Simulation summary

LDA predicts that CsHF (space group C2/m) (uniaxial [100] strain of -1.5%) (remark: doubtful: it relaxed to a cell whose proportions differ from the given one's by over 8%) has a cell volume per atom of 19.9 A^3/atom. rev-vdW-DF2 predicts that SrNiSi (space group P4/nmm) has a cell volume per atom of 22.9 A^3/atom. HSE predicts that PbB₂ZrS₃O₃ (space group P1) has a cell volume per atom of 17.9 A^3/atom. GGA-PBEsol predicts that NH₄At (space group Imm2) (-1% (001) biaxial strain) has a cell volume per atom of 16.7 A^3/atom. r²SCAN gives AgCu₃Ga₂ (space group P3m1) a cell volume per atom of 13.9 A^3/atom. GGA-PBEsol gives CaS₃ (space group Aea2) (-0.75% (001) biaxial strain) a cell volume per atom of 21.1 A^3/atom. r²SCAN+D3(BJ) gives NbMoSe3Te (space group P3m1) a cell volume per atom of 22.4 A^3/atom. r²SCAN predicts that TaZr₂CN₂ (space group Imm2) has a cell volume per atom of 11.8 A^3/atom. HSEsol gives MoW₅ (space group C2/m) a cell volume per atom of 15.5 A^3/atom. r²SCAN predicts that ZrTa₅C₆ (space group P3̄m1) has a cell volume per atom of 11.4 A^3/atom. vdW-DF2 gives Sn₅S₂Te₃ (space group Cm) (+2% (001) biaxial strain) (remark: doubtful: it relaxed to a cell whose proportions differ from the given one's by over 8%) a cell volume per atom of 35.7 A^3/atom. r²SCAN gives wurtzite SiGe (space group P63mc) (-2.4% biaxial strain in the (0001) plane) a cell volume per atom of 20.4 A^3/atom. GFN1-xTB (tight binding) predicts that BeTe (space group F-43m) (+1% biaxial strain in the (111) plane) has a cell volume per atom of 21.8 A^3/atom. PET-MAD-S 1.6 (machine-learned potential) predicts that Al₄NAs₂P (space group P3m1) has a cell volume per atom of 18.9 A^3/atom. r²SCANh+SOC predicts that MgHg₃Se₂Te₂ (space group P3m1) (P = 8 GPa) has a cell volume per atom of 27.7 A^3/atom. GGA-PBEsol gives In₄Al₃As₂P₅ (space group R3m) a cell volume per atom of 23.9 A^3/atom. GGA-PBEsol gives CdZn₃S₄ (space group P4̄m2) a cell volume per atom of 20.5 A^3/atom. rVV10 gives PtNO₂F₆ (space group Cmmm) (P = 2 GPa) a cell volume per atom of 12.1 A^3/atom. LDA predicts that Pb₂ZnO₂Br₂ (space group C2/m) has a cell volume per atom of 20.1 A^3/atom. GGA-PBEsol predicts that ScAgCr₂O₈ (space group I4̄m2) (P = 5 GPa) has a cell volume per atom of 11.7 A^3/atom. r²SCAN+SOC gives OsPdP (space group F-43m) a cell volume per atom of 14.4 A^3/atom. LDA gives La₃N₂S (space group C2/m) a cell volume per atom of 20.0 A^3/atom. optB86b-vdW gives Mo₂Al₃ (space group C2/m) a cell volume per atom of 15.1 A^3/atom. LDA predicts that MgSbS₂Br (space group C2/m) has a cell volume per atom of 21.9 A^3/atom.